We ran r2SCAN meta-GGA on Ta₂Nb₄Si₃C₃ (C2/c) and found that its free-carrier plasma frequency is 4.17 eV, its v_F,rms is 5.60 ×10⁵ m/s, its ρ_0λ product is 16.8 ×10⁻¹⁶ Ω m², its minimum unscreened plasma frequency is 3.78 eV, its ω_p,max is 4.86 eV and its figure of merit ρλ along the optimal transport axis is 12.9 ×10⁻¹⁶ Ω m².
When C₆H₁₂O₂N₂ (P1̄) is calculated with HSE06 hybrid DFT, the calculated energy gap is 6.01 eV.
We ran r2SCAN meta-GGA on SbP₄O₁₂ (C2/c) and found that its electric field gradient V_zz at Sb is -10.9 ×10²¹ V/m², its quadrupole asymmetry parameter for antimony is 0.49, its modulus of the antimony nuclear quadrupole coupling e²Qq/h is 143 MHz and its Sb NQR frequency ν_NQR (highest line) is 41.3 MHz.
When Ba₂Cu₂F₇ (P1̄) is calculated with r2SCAN meta-GGA, the energy above the ground-state hull is 135 meV atom⁻¹, the cohesive energy is 4.57 eV per atom and the ρ is 4.74 g cm⁻³.
We ran HSE06 hybrid DFT on Ac₂TiP₂N₆ (R3̄m) and found that its calculated E_g (direct) is 2.30 eV, its calculated E_gap with SO coupling is 2.11 eV and its calculated minimum vertical band gap in the presence of SOC is 2.30 eV.
We ran r2SCAN meta-GGA on ordered Ba₂Mg₀.₅Zn₀.₅ (P4/mmm) and found that its resistivity–mean free path product along the worst axis is 73.3 ×10⁻¹⁶ Ω m² and its degree of transport spin polarisation is 4 %.
When pyrochlore Gd₂Sn₂O₇ is calculated with r2SCAN meta-GGA, the electron density-of-states effective mass is 0.36 m₀, the conduction band effective density of states N_c at 300 K is 5.4e+18 cm^-3, the gap to the next-higher conduction band in the same spin channel is 0.93 eV, the hole effective mass m_p* is 2.0 m₀, the valence band DOS mass is 4.7 m₀ and the valence band effective density of states N_v at 300 K is 2.6e+20 cm^-3.
When Ba₂ZnBi₆ (C2/m) is calculated with r2SCAN+rVV10, the per-atom electron population of the occupied Bi(6p) states is 3.6 and the barycentre of the filled part of the Bi 6p band referenced to the Fermi energy is -2.41 eV.
We ran r2SCAN meta-GGA on YRhSi₂ (Cmcm) and found that its width of the energy range where the principal components of Re ε differ in sign is 0.00 eV and its average interband ε₂ between 800 and 2500 nm is 24.
When CaMg₅In₆ (Immm) is calculated with r2SCAN meta-GGA, the ħω_p (intraband, unscreened) is 7.10 eV, the minimum Drude plasma frequency over polarization directions is 6.84 eV, the lowest plasmon frequency is 11.74 eV, the localized surface plasmon resonance quality factor −ε_1/ε_2 at 633 nm is 1.1, the solar-weighted absorptance of an optically thick sample is 19 % and the VLT (10 nm film) is 19 %.
We ran r2SCAN+rVV10 on Ba₄Sb₂O (I4mm) and found that its elastic stiffness constant C11 is 70.8 GPa, its elastic stiffness constant C12 is 23.0 GPa, its elastic stiffness constant C13 is 22.6 GPa, its elastic stiffness constant C33 is 56.5 GPa, its elastic stiffness constant C44 is 18.3 GPa and its elastic stiffness constant C66 is 26.8 GPa.
We ran r2SCAN meta-GGA on LaMg₅Zn₂ (Immm) and found that its per-atom electron population of the occupied La(5d) states is 2.9, its barycentre of the filled part of the La 5d band referenced to the Fermi energy is -1.36 eV, its per-atom electron population of the occupied La(4f) states is 0.1, its barycentre of the filled part of the La 4f band referenced to the Fermi energy is -0.96 eV, its per-atom electron population of the occupied Zn(3d) states is 10 and its barycentre of the filled part of the Zn 3d band referenced to the Fermi energy is -7.39 eV.